| Crystal | Symmetry | Functional | Shortest Cd–neighbor distance in the first coordination shell [Å] | Largest Cd–ligand distance in the first coordination shell [Å] |
|---|---|---|---|---|
| Ag2CdSiS2Se2 | C2 | DFT-HSE06 | 2.593 | 2.673 |